{"compound": "tetragonal AlNi₄Co₂Ge₅", "space_group": "I4/mmm, tetragonal", "method": "r2SCAN+rVV10", "N(E) within ~0.4 eV of E_F [states/eV per atom]": 0.395, "spin polarisation of the electronic states near the Fermi level [%]": -9.29, "maximum site-projected spin moment [μ_B]": 0.964}
{"compound": "monoclinic Pt₂TaS₃Se₃", "space_group": "Cm, monoclinic", "method": "mBEEF", "N(E) within ~0.4 eV of E_F [states/eV per atom]": 0.415}
{"compound": "monoclinic Fe₃YLa₂Si₆", "space_group": "C2/m, monoclinic", "method": "SG4", "N(E) within ~0.4 eV of E_F [states/eV per atom]": 0.737}
{"compound": "orthorhombic Hg₂ZnTe₃", "space_group": "I2₁2₁2₁, orthorhombic", "method": "DFT-HSE06", "N(E) within ~0.4 eV of E_F [states/eV per atom]": 0.046}
{"compound": "tetragonal AlFe₃V₂", "space_group": "P4/mmm, tetragonal", "method": "DFT-r2SCAN", "N(E) within ~0.4 eV of E_F [states/eV per atom]": 0.585, "spin polarisation of the electronic states near the Fermi level [%]": 37.93, "maximum site-projected spin moment [μ_B]": 1.854}
{"compound": "tetragonal Ru₂MnTa", "space_group": "P4/mmm, tetragonal", "method": "WC", "N(E) within ~0.4 eV of E_F [states/eV per atom]": 0.606, "spin polarisation of the electronic states near the Fermi level [%]": 34.42, "maximum site-projected spin moment [μ_B]": 3.288}
{"compound": "monoclinic PbTi₁₀Si", "space_group": "C2/m, monoclinic", "method": "DFT-PBEsol", "remark": "doubtful: it relaxed to a cell whose proportions differ from the given one's by over 8%", "N(E) within ~0.4 eV of E_F [states/eV per atom]": 1.323, "Hill shear modulus [GPa]": 33.76, "Hill-averaged Young's modulus [GPa]": 92.64, "ω_max(Γ) of the simulation cell [cm⁻¹]": 291.4, "alloy formation enthalpy from the Cmmm parent compounds Ti₅Si and Ti₅Pb [meV atom⁻¹]": 26.70, "Poisson's ratio ν_H in the Hill approximation": 0.372}
{"compound": "orthorhombic Ga₃Co₆NbTa₂", "space_group": "Immm, orthorhombic", "method": "DFT-HSE06", "N(E) within ~0.4 eV of E_F [states/eV per atom]": 0.273, "spin polarisation of the electronic states near the Fermi level [%]": -4.65, "maximum site-projected spin moment [μ_B]": 1.407, "alloy formation enthalpy from the Fm3̄m parent compounds TaCo₂Ga and NbCo₂Ga [meV atom⁻¹]": 0.783}
{"compound": "GeSn10C", "space_group": "P3m1", "method": "rVV10", "N(E) within ~0.4 eV of E_F [states/eV per atom]": 0.230}
{"compound": "orthorhombic Sn", "space_group": "Fmmm, orthorhombic", "method": "DFT-r2SCAN", "N(E) within ~0.4 eV of E_F [states/eV per atom]": 0.523, "ω_max(Γ) of the simulation cell [cm⁻¹]": 71.65, "Drude plasma energy ħω_p averaged over directions [eV]": 11.35, "orientation-averaged ρλ product [10⁻¹⁶ Ω m²]": 6.226}
{"compound": "Nb3WO8", "space_group": "R3m", "method": "rVV10", "N(E) within ~0.4 eV of E_F [states/eV per atom]": 0.576, "ω_max(Γ) of the simulation cell [cm⁻¹]": 689.1}
{"compound": "NiAs-type CoS", "space_group": "P6₃/mmc, hexagonal", "method": "DFT-PBEsol", "N(E) within ~0.4 eV of E_F [states/eV per atom]": 0.778, "ω_max(Γ) of the simulation cell [cm⁻¹]": 407.8}
{"compound": "tetragonal GeTe₂", "space_group": "I4/mcm, tetragonal", "method": "DFT-r2SCAN", "remark": "doubtful", "N(E) within ~0.4 eV of E_F [states/eV per atom]": 0.235}
{"compound": "monoclinic La₆SbPSe₄", "space_group": "C2/m, monoclinic", "method": "r2SCAN+D4", "N(E) within ~0.4 eV of E_F [states/eV per atom]": 0.484}
{"compound": "tetragonal PdCoMn₄V₆", "space_group": "I4/mmm, tetragonal", "method": "MS-B86bl", "N(E) within ~0.4 eV of E_F [states/eV per atom]": 0.763, "spin polarisation of the electronic states near the Fermi level [%]": 10.28, "maximum site-projected spin moment [μ_B]": 1.439}
{"compound": "Ru3HgSiGe", "space_group": "I4/mmm", "method": "DFT-r2SCAN", "N(E) within ~0.4 eV of E_F [states/eV per atom]": 0.607, "Hill shear modulus [GPa]": 76.09, "Hill-averaged Young's modulus [GPa]": 203.1, "second-order elastic constant C11 [GPa]": 327.9, "second-order elastic constant C12 [GPa]": 180.4, "second-order elastic constant C13 [GPa]": 139.4}
{"compound": "tetragonal Al₄RhNiPt₂Ir₄", "space_group": "I4mm, tetragonal", "method": "vdW-DF3-opt1", "N(E) within ~0.4 eV of E_F [states/eV per atom]": 0.866}
{"compound": "monoclinic PdNiFe₂", "space_group": "C2/m, monoclinic", "method": "PBEsol+SOC", "N(E) within ~0.4 eV of E_F [states/eV per atom]": 0.755, "maximum site-projected spin moment [μ_B]": 2.706, "maximum absolute m_orb over all atomic sites [μ_B]": 0.060}
{"compound": "tetragonal RhMo₂Nb₃", "space_group": "P4/mmm, tetragonal", "method": "BEEF-vdW", "N(E) within ~0.4 eV of E_F [states/eV per atom]": 0.752}
{"compound": "orthorhombic Ta₄Ti₄SiGe₃", "space_group": "Amm2, orthorhombic", "system": "biaxial ε_∥ = -2.4%, (100) plane", "method": "optB88-vdW", "N(E) within ~0.4 eV of E_F [states/eV per atom]": 0.592}
{"compound": "trigonal Hg₄SiGe₃Te₄", "space_group": "P3m1, trigonal", "system": "-2.25% (0001) biaxial strain, out-of-plane dimension fixed", "method": "DFT-HSE06", "N(E) within ~0.4 eV of E_F [states/eV per atom]": 0.186, "average in-plane stress (tensile positive) [GPa]": -1.096}
{"compound": "monoclinic Rh₄Ta₃Hf", "space_group": "Cm, monoclinic", "method": "DFT-PBEsol", "N(E) within ~0.4 eV of E_F [states/eV per atom]": 0.757, "Hill shear modulus [GPa]": 64.90, "Hill-averaged Young's modulus [GPa]": 177.5, "ω_max(Γ) of the simulation cell [cm⁻¹]": 210.9, "alloy formation enthalpy from the P21/m parent compounds TaRh and HfRh [meV atom⁻¹]": 35.89, "Poisson's ratio ν_H in the Hill approximation": 0.367}
{"compound": "orthorhombic W₄Si₃Ge₅", "space_group": "Imm2, orthorhombic", "method": "DFT-PBEsol", "N(E) within ~0.4 eV of E_F [states/eV per atom]": 0.217, "Hill shear modulus [GPa]": 167.1, "Hill-averaged Young's modulus [GPa]": 394.4, "ω_max(Γ) of the simulation cell [cm⁻¹]": 363.4, "alloy formation enthalpy from the I4/mmm parent compounds WSi₂ and WGe₂ [meV atom⁻¹]": 22.58, "Poisson's ratio ν_H in the Hill approximation": 0.180}
{"compound": "B2 MgSc", "space_group": "Pm-3m", "method": "LDA (VWN)", "N(E) within ~0.4 eV of E_F [states/eV per atom]": 1.159}